Simulation summary

Mn2MoN (space group P-6m2) | PET-OMat-S (machine-learned potential) | volume 11 Å³/atom
BAl4P4As (space group #82) | PBEsol | volume 19 Å³/atom
AgAuIn2Te8 (space group #2) | PBEsol | volume 28 Å³/atom
La2PdPtGe2N2 (space group P-4m2), -0.8% uniaxial strain along [110] | r2SCAN | volume 18 Å³/atom
RbK2Cu3P2 (space group #166), uniaxial strain ε = +0.75% along [11-20] | r2SCAN | volume 24 Å³/atom
Mg2NiCu3 (space group R-3m) | optB88-vdW | volume 14 Å³/atom
PdAg6 (space group R-3m) | PET-OMat-S (machine-learned potential) | volume 17 Å³/atom
Nb5Pb (space group #65) | r2SCAN | volume 19 Å³/atom
GaAlPSb (space group #156) | r2SCAN+D3(BJ) | volume 24 Å³/atom
TaMn2Ga (space group #123), under biaxial strain of +2.4% in the (001) plane | PBEsol | volume 13 Å³/atom
HfZrSi2O8 (space group #8) | SevenNet-0 (machine-learned potential) | volume 12 Å³/atom
Cs2CrClBr5 (space group I4mm), +2.4% biaxial strain in the (001) plane | SOGGA | volume 32 Å³/atom